Computed values

the gas-phase reaction Rh(allyl)(cod) → Rh(cod) + allyl (cod: 1,5-cyclooctadiene) was studied in CCSD(T)//PBE0-D3(BJ) (remark: not checked against measurements; the program warned about an electronic state), where its bond dissociation energy at 298 K (as an enthalpy) equals 329.4 kJ mol⁻¹.